Calculated properties

r²SCAN predicts that the Te_{Cu} defect in cubic As1 Cu3 S4 (P4̄3m) (1 out of 12) has an average DOS within approximately ±0.4 eV of the Fermi level of 0.399 states/eV per atom. r²SCAN gives a (112̄0)-oriented rhombohedral Co1 Cu2 Ni1 surface (R3m) (3.7-Å-thick slab) an average DOS within approximately ±0.2 eV of the Fermi level of 0.553 states/eV per atom, a degree of spin polarisation around EF of -44.82 % and a largest atomic spin magnetic moment of 2.089 μ_B.